Computed values

formula; space group; theory; atomic volume [Å^3/atom]
CsS3Th2; P-3m1; r2SCAN; 28